formula & symmetry & functional & computed absorption onset relative to the band gap [eV] & photon energy at which the direct absorption coefficient reaches 10 μm⁻¹ [eV] & 589 nm absorption coefficient due to k-conserving transitions [per μm] & ideal solar cell efficiency for a 0.5 μm thick absorber with direct absorption only [%] \\
\hline
monoclinic AuNa$_5$Se$_{12}$ & P2$_1$, monoclinic & r²SCAN+rVV10 shifted to the HSE06 gap & 0.11 & 1.72 & 24 & 27.4 \\